Calculated properties

r²SCAN run on a-InGaZnO₄ (cooling rate 270 K/ps), In atom (bonded to 6 O; to 5 O without the defect; 2.71 Å from the defect) at interstitial H (charge -1; as a hydroxyl; nearest metals Zn at 2.6 Å, In at 2.6 Å, In at 2.7 Å, Ga at 3.0 Å and In at 3.4 Å) (remark: not checked against measurements; a learned potential made the glass; metals trap two of the electrons, and in HSE06 such forms are almost never as stable as charge +1; without the cell's charged background, about 0.2 eV higher per unit of positive charge; with the core hole its sign may differ) finished: initial-state In 1s binding-energy shift (relative to its element's mean in the defect-free film) = 0.12 eV, initial-state In 1s binding-energy shift (relative to the same atom without the defect) = -0.17 eV